With PET-OMAD-S (machine-learned potential), we obtain for CsRb3Cl2Br2 [I4/mmm] an enthalpy of formation of -1.91 eV per atom.
With PBE+D3(BJ), we obtain for a neutral Al vacancy in MgZnAl4O8 [F-43m] (28-atom cell, from the pure elements) (remark: doubtful: it includes the strain energy of another functional's geometry) an E_f of 11.96 eV.
With PBEsol+D3(BJ), we obtain for a (110)-oriented film of SnSeS (approx. thickness: 8 Å, orientation: {100} (parent cubic basis), substitution: Te for outermost S) a computed energy band gap of 0.39 eV.
Calculations on NbW3S5Se3 [Cm] with PBE+D3(BJ) yield an a of 25.24 Å, a unit cell dimension b of 3.234 Å and a lattice parameter c of 5.598 Å.
With PBE+D3(BJ), we obtain for a neutral selenium antisite on the sulfur site (SeS) in TiSSe [P-3m1, No. 164] (periodic cell with 24 atoms) a mean outward relaxation of the nearest neighbours around the defect of 0.037 Å and a largest displacement magnitude among host-lattice atoms of 0.039 Å.
Calculations on a 2D sheet of bismuth iodide with HSE yield an ionization energy of 7.04 eV.
With r²SCAN+D3(BJ), we obtain for zirconium at the titanium position (ZrTi) (next to 3 S and 3 Se) in SnTiS3Se [P3m1, No. 156] (1 out of 6) a computed energy of the lowest unoccupied state relative to the highest occupied state of 0.183 eV and a computed largest eigenvalue gap in the neighborhood of the Fermi level of 0.203 eV.
Calculations on a sheet of WMoTe4 with GGA-PBEsol yield an electron work function of 4.47 eV.